DFT results

crystal; symmetry; system; theory; remark; result
amorphous In-Zn oxide (In:Zn = 1:2); -; "Zn atom (bonded to 4 O; to 5 O without the defect; 2.03 Å from the defect) at an O vacancy (charge +2; the missing O was bonded to 1 In and 3 Zn; nearest metals Zn at 2.0 Å, Zn at 2.1 Å, Zn at 2.5 Å, In at 2.8 Å and In at 2.9 Å)"; r2SCAN; "such values missed their lab check; a learned potential made the glass; includes a lasting rearrangement of the glass"; "quadrupole coupling C_Q of ⁶⁷Zn -17.7 MHz; field-gradient asymmetry η 0.79"
alpha-quartz silicon(IV) oxide; -; Na_i-Ga_Si pair, global-minimum configuration found for each charge state; r2SCAN; "one charge would lose its carrier to a band; not checked against measurements"; "transition level above valence band (+1/0) -0.08 eV; pressure coefficient of the transition level's height above the valence band (+1/0) 25 meV/GPa; pressure coefficient of the transition level's depth below the conduction band (+1/0) 68 meV/GPa"
Al(CH3CH(CH2)CH3)2* + ZrF4* → Al(CH3CH(CH2)CH3)2F* + ZrF3* on Al-terminated D0_23 ZrAl3(110); -; -; optB88-vdW//rev-vdW-DF2; this method puts whole depositions too far uphill; reaction energy (each species adsorbed separately) 0.55 eV
CH3CH2OH(ads) → CH3CH2O(ads) + H(ads) on Ru(0001) with 1.3 nm⁻² of preadsorbed 1,5-cyclooctadiene; -; 1.59 nm² cell, cod: 1,5-cyclooctadiene; r2SCAN+rVV10//rev-vdW-DF2; "the same calculation in rev-vdW-DF2 missed its lab check on clean surfaces' barriers; it binds differently on the clean surface; the clean surface's cell may differ in width"; energy of the transition state less that on the clean surface, both relative to the gas 0.03 eV
clean Rh(111); -; ordered monolayer of the phosphonic acid C2H7O3P (R-PO(OH)2 → RPO3H* + ½ H2, R = ethyl), molecules packed at 4.02 per nm², 1 to a cell; r2SCAN+rVV10 on rev-vdW-DF2 geometries; "this kind of calculation missed its lab check; such changes were mostly too negative"; change in work function on coating -1.53 eV
alpha-aluminium oxide; R-3c; N_O-C_O pair, charge 0, C1 symmetry, local vibrational mode: the only one; r2SCAN; -; "share of the mode's kinetic energy (on the defect's C) 0.63; share of the mode's kinetic energy (on the defect's N) 0.12; share of the mode's kinetic energy (on an Al 1.93 Å from the defect's C) 0.08; share of the mode's kinetic energy (on an Al 1.83 Å from the defect's N) 0.07; angle of the motion from the c axis (for the defect's C) 41 degrees"
SiH4 on F/Ir(211) at an F precoverage of 12.8 atoms/nm²; -; supercell area of 1.09 nm²; RPBE//rev-vdW-DF2; "the same calculation in rev-vdW-DF2 missed its lab check on clean surfaces; the layer rearranges into a higher form than its reference, and a lower one may exist; a pose with a barely broken bond is lower; an adsorbed state may be short-lived; it may split as it lands"; adsorption energy (negative if bound) 0.64 eV
diamond-cubic germanium; -; point defect Ni_Ge, global-minimum configuration found for each charge state; r2SCAN; the spin is unsure; "relaxation volume (charge -1, Fermi level at the valence band top) -7.9 Å³; relaxation volume (charge -1, Fermi level at the conduction band bottom) -15.4 Å³; slope of the formation energy with tensile biaxial strain in the (001) plane (charge -1, Fermi level at the valence band top, minimum over orientations) -46 meV/%; slope of the formation energy with tensile biaxial strain in the (001) plane (charge -1, Fermi level at the valence band top, maximum over orientations) 92 meV/%; slope of the formation energy with tensile strain under uniaxial stress along [110] (charge -1, Fermi level at the valence band top, minimum over orientations) -60 meV/%; slope of the formation energy with tensile strain under uniaxial stress along [110] (charge -1, Fermi level at the valence band top, maximum over orientations) 45 meV/%"
gas-phase reaction SiHCl2F + HF → SiCl2F2 + H2; -; -; transition-state theory with Eckart tunneling on ωB97M-V//ωB97X-D3(BJ); this method missed its lab check on rates; "log10 of the reaction probability per collision (100 °C, high-pressure limit) -22.2; log10 of the reaction probability per collision (200 °C, high-pressure limit) -18.5; log10 of the reaction probability per collision (300 °C, high-pressure limit) -16.0; log10 of the reaction probability per collision (400 °C, high-pressure limit) -14.2"
CH3CH(CH3)NCHCH3* → CH3CH(CH3)NCCH3* + H* step on the (001) face of Al/Cu-terminated η2-CuAl, indexed with b < c < a; -; -; rev-vdW-DF2; -; "C-H distance in the transition state (breaking bond) 1.59 Å; magnitude of the transition state's imaginary frequency (rigid slab) 702 cm-1; net Bader charge on the adsorbate in the transition state -1.53 e; zero-point correction to the forward barrier -0.15 eV"
pristine monoclinic HfO2(001); -; "C atom (in C6H15O3Si; bonded to 2 H, O and C; C-O 1.45 Å, C-C 1.51 Å; one of 2 alike) of reacted Si(OEt)4 (split into C6H15O3Si (on Hf and O) and C2H5O (on Hf)), coverage = 0.95/nm2"; HSE06 ΔSCF on r2SCAN+rVV10 geometries; "its lab check passed, but had no case like this; the surface is metastable, as it has a lower form; other products may be lower"; core-level C 1s binding energy (from the vacuum level of the adsorbate-free surface, calibrated to one measured line) 292.74 eV
interstitial oxygen near the interface between amorphous Al2O3 and the underlying amorphous In3GaZn2O8; -; site 2.4 Å deep on the a-In3GaZn2O8 side of interface 1, coordination 2 Ga + 1 O for q = +2, 2 Ga + 1 Zn for q = -2; TASK; "one site in one model; the glass itself may hold the carrier; the defect moves or rebonds away from this site; not converged with the cell's size; its depth differs with its charge; the same calculation in HSE06 missed its lab check"; transition level above valence band of amorphous In3GaZn2O8 (0/-2) 0.32 eV
gas-phase ligand-exchange reaction HfH(CH3O)3 + AlH3 → HfH2(CH3O)2 + AlH2(CH3O); -; -; transition-state theory with Eckart tunneling on ωB97M-V//ωB97X-D3(BJ); "not checked against measurements; in ωB97M-V at 300 °C it's limited by the products' separation, so only an upper bound; overstated, as the saddle lies below the reactants; the pair may be trapped as a complex"; "log10 of the reaction probability per collision (100 °C, high-pressure limit) -4.5; log10 of the reaction probability per collision (200 °C, high-pressure limit) -3.0; log10 of the reaction probability per collision (300 °C, high-pressure limit) -2.1; log10 of the reaction probability per collision (400 °C, high-pressure limit) -1.6"
Mo(C6H6)2(g) + 12 HCOOH(g) → Mo(s) + 24 CO(g) + 18 H2(g); -; -; r2SCAN+rVV10//rev-vdW-DF2; this method missed its lab check, putting depositions too far uphill; "electronic reaction energy 30.66 eV; reaction free energy with each gas at 1 bar (200 °C) 6.40 eV; reaction free energy with each gas at 1 bar (300 °C) 2.33 eV; reaction free energy with each gas at 1 bar (400 °C) -1.76 eV"
In-Ga-Zn oxide (amorphous, 2:1:3 metal atomic ratio); -; "Zn atom (bonded to 4 O; 2.95 Å from the defect) at an O vacancy holding two H (charge +2; as one H on metal and a hydroxyl; the missing O was bonded to 3 In and 1 Zn; nearest metals In at 2.1 Å, In at 2.1 Å, Zn at 2.5 Å, In at 2.6 Å and Zn at 3.2 Å)"; HSE06 on r2SCAN geometries; "such values missed their lab check; a learned potential made the glass"; quadrupole coupling C_Q of ⁶⁷Zn 39.2 MHz
amorphous InGaZnO4 with 6.9 OH per nm²; -; "band of the bend of OH bonded to two Zn (the lower in wavenumber of 2 such; one mode per cell) at the reacting site after the step O-H* + O-SiH2(NEt2)* → (O)2SiH2* + HNEt2 (earlier: SiH2(NEt2)2 binds at O-H and loses NEt2 as HNEt2), 1.2 nm² cell"; PBEsol; "such values missed their lab check in r2SCAN+rVV10; one small patch, and a learned potential made the glass; the product may have lower forms"; harmonic wavenumber 594 cm-1
m-zirconium oxide; -; Ti_Zr-La_Zr pair, charge -2, spin 1/2, about C1 symmetry, nucleus: Zr with 7 O at 2.06 to 2.23 Å, 3.27 Å from the atom with the most spin; HSE06; -; net spin on the atom (in its Voronoi cell) 0.000 electrons
3C-carborundum; -; point defect Au_Si, 3C polytype, charge 0, spin 3/2, about Td symmetry, nucleus: Si with 4 C at 1.89 Å, 5.34 Å from the atom with the most spin, mean of 12 alike; DD-PBE0 on HSE06 geometries; -; net spin on the atom (in its Voronoi cell) 0.000 electrons
hafnium zirconate (HfZrO4); Pc; H_i-Ti_Hf pair, polar orthorhombic phase, Hf and Zr in alternate (001) planes, charge 0, spin 1/2, about C1 symmetry, nucleus: Ti with 7 O at 2.08 to 2.36 Å and 1 H at 2.30 Å, part of the defect and with the most spin; DD-PBE0 on HSE06 geometries; "transition-metal guests' couplings missed their lab check; the orbital term is left out, and may be large"; axial ⁴⁷Ti hyperfine coupling b (A∥ = a + 2b) 17.5 MHz
In-Ga-Zn oxide (amorphous, 1:4:1 metal atomic ratio); -; "O atom (bonded to 2 In and 1 Ga; to 2 In and 2 Ga without the defect; 2.84 Å from the defect) at interstitial H (charge -1; as H on metal; nearest metals Ga at 1.8 Å, In at 1.9 Å, Ga at 2.2 Å, Ga at 3.2 Å and Ga at 3.3 Å)"; HSE06 on r2SCAN geometries; "such values missed their lab check; a learned potential made the glass; usually not the lowest form at this charge; includes a lasting rearrangement of the glass"; quadrupole coupling C_Q of ¹⁷O 4.86 MHz
amorphous In-Ga-Zn oxide (In:Ga:Zn = 2:3:1); -; Ga atom (bonded to 4 O at 1.83 to 1.89 Å), defect-free, quenched sample 4; r2SCAN; "such values missed their lab check; a learned potential made the glass"; "quadrupole coupling C_Q of ⁷¹Ga 11.7 MHz; field-gradient asymmetry η 0.73"
amorphous In-Zn oxide (In:Zn = 2:1); -; "Zn atom (bonded to 4 O; 3.49 Å from the defect) at an O vacancy (charge +2; the missing O was bonded to 2 In and 1 Zn; nearest metals In at 2.4 Å, Zn at 2.6 Å, In at 2.8 Å, In at 3.0 Å and In at 3.1 Å)"; r2SCAN; "not checked against measurements; a learned potential made the glass; without the cell's charged background, about 0.2 eV higher per unit of positive charge; with the core hole its sign may differ"; "initial-state Zn 1s binding-energy shift (relative to its element's mean in the defect-free film) 0.03 eV; initial-state Zn 1s binding-energy shift (relative to the same atom without the defect) 0.05 eV"
amorphous Si2N2O with 1.7 NH2, 3.4 OH and 3.4 NH per nm²; -; "etch step (*O)2Si(OH)2 + H2O(g) → (*O)Si(OH)3 + *OH (H2O breaking the Si-O back bond; once the site has reacted with 1 H2O), at the Si that starts bonded to O at 1.60, O at 1.63, O at 1.63 and O at 1.63 Å, whose 1.60 Å bond breaks, 1.18 nm² cell"; r2SCAN+rVV10; "its edge-sharing tetrahedra may be unusually reactive; one patch of a glass that a learned potential made; one site of one small amorphous model; the surface is metastable, as it has a lower form"; "length of the new Si-O bond in the product 1.62 Å; length of the new O-H bond in the product 0.97 Å"
near-interface H interstitial in SiO2/Ge(001); -; 7.2 Å on the Ge side of interface 2, coordinated by 2 Ge at charge +1 and by 1 Ge at charge -1; HISS; "one site in one model; the same calculation in HSE06 missed its lab check"; effective correlation energy U (charge 0) -0.11 eV
clean InP(001)-(2×4), heterodimer-terminated; -; "reaction GeH4(g) → GeH3* + H* (dissociative adsorption; GeH3 goes to the In atom and H to the P atom) at the two atoms of one dimer (bare In and bare P), cell area 2.77 nm²"; r2SCAN+rVV10; -; "change in the cell's outward dipole (at the transition state, from the surface before the step) -0.19 e Å; change in the cell's outward dipole (with the products adsorbed, from the surface before the step) -0.22 e Å"
diffusion of the Si vacancy along the coincidence interface of tetragonal MoSi2(110) with β-Si3N4(0001); -; commensurate 3:1 interface supercell, rotated 29.9°, Si3N4 strained 3.1%/2.8%; PBEsol; "the same calculation in r2SCAN missed its lab check; an idealized interface"; segregation energy from the same defect in bulk MoSi2 (negative if bound) -0.07 eV
gas-phase ligand-exchange reaction SiH2ClCH2CH3 + Zn(C2H5)2 → SiH2(CH2CH3)2 + Zn(C2H5)Cl; -; -; ωB97X-D3(BJ); -; "Si-C distance (new bond in the first product) 1.88 Å; Si-C Mayer bond order (new bond in the first product) 1.06; Hirshfeld charge on the Si in the first product 0.32 e; Zn-Cl distance (new bond in the second product) 2.11 Å; Zn-Cl Mayer bond order (new bond in the second product) 1.02; Hirshfeld charge on the Zn in the second product 0.50 e"
amorphous oxide of In and Ga in the atomic ratio 2:1; -; "O atom (bonded to 1 In and 2 Ga; to 2 In and 2 Ga without the defect; 2.61 Å from the defect) at interstitial H (charge -1; as a hydroxyl; nearest metals In at 2.6 Å, In at 2.6 Å, In at 2.6 Å, Ga at 2.8 Å and In at 2.9 Å)"; r2SCAN; "not checked against measurements; a learned potential made the glass; it may ionize in a larger cell; metals trap two of the electrons, and in HSE06 such forms are almost never as stable as charge +1; without the cell's charged background, about 0.2 eV higher per unit of positive charge; with the core hole its sign may differ"; "initial-state O 1s binding-energy shift (relative to its element's mean in the defect-free film) -0.81 eV; initial-state O 1s binding-energy shift (relative to the same atom without the defect) -1.08 eV"
ScAl; Pm-3m; Pd migration by the vacancy mechanism, on Sc's site, paired with a vacancy of Sc; RPBE on r2SCAN geometries; "not checked against measurements; the whole cell distorts, so it may depend on the cell's size; an upper bound; activation energies built on it missed their lab check"; "migration barrier (in all three dimensions) 1.43 eV; top of the highest hop in which the guest moves (above the lowest guest-vacancy pair) 1.34 eV"
elemental silicon (Si); Fd-3m; Pt interstitial at the 90° Shockley partial dislocation, Burgers vector 1/6⟨112⟩, line along ⟨110⟩, glide plane (111), core structure: glide set, with the single-period reconstruction, one defect per 15.4 Å of line; r2SCAN; -; "distance from Pt to its nearest atom (in the bulk, charge 0) 2.40 Å; Löwdin charge of Pt (in the bulk, charge 0) 0.32 e; relaxation volume (in the bulk, charge 0) 14.0 Å³"
reaction Si3H8* + Cl* → SiH3SiH2SiH2* + HCl* on Si-terminated PtSi(011) (axes b < a < c) precovered with 6.3 Cl per nm²; -; supercell area of 1.58 nm²; harmonic transition-state theory on r2SCAN+rVV10//rev-vdW-DF2; "the same calculation in rev-vdW-DF2 missed its lab check on clean surfaces' barriers; the layer rearranges into a higher form than its reference, and a lower one may exist"; "log10 of the forward rate constant in s⁻¹ (200 °C, per site at unit coverages) -5.2; log10 of the forward rate constant in s⁻¹ (300 °C, per site at unit coverages) -2.3; log10 of the forward rate constant in s⁻¹ (400 °C, per site at unit coverages) -0.3"
the gas-phase ligand exchange GeH3Cl + SiH4 → GeH4 + SiH3Cl; -; -; transition-state theory with Eckart tunneling on ωB97M-V//ωB97X-D3(BJ); not checked against measurements; "log10 of the reaction probability per collision (100 °C, high-pressure limit) -28.8; log10 of the reaction probability per collision (200 °C, high-pressure limit) -23.3; log10 of the reaction probability per collision (300 °C, high-pressure limit) -19.7; log10 of the reaction probability per collision (400 °C, high-pressure limit) -17.1"